Computed values

With BEEF-vdW, we obtain for Hf2Sn2O (P4/mmm) a cell volume per atom of 20 Å³/atom.